Simulation summary

According to r2SCAN meta-GGA, interstitial B solute at the symmetric tilt grain boundary of θ-CuAl2 with boundary plane (101) and tilt axis [010] (lowest-energy interstitial site, one solute atom per 0.92 nm²) (remark: not checked against measurements; a lower structure of the clean boundary exists) has an E_seg relative to a bulk CuAl2 interstitial site (negative = bound) of -0.39 eV.